Calculated properties

1. ruthenium monosilicide (RuSi) in Pm-3m, vacancy-mediated rhodium diffusion, substitutional on the Ru site, paired with V_Ru: DFT-r2SCAN Bader charge of Rh (in the lowest state) -0.96 e, magnetic moment of Rh (in the lowest state) 0 μB, relaxation volume (in the lowest state) -4.7 Å³, shortest Rh-Si distance (in the lowest state) 2.51 Å, shortest Rh-Ru distance (in the lowest state) 2.89 Å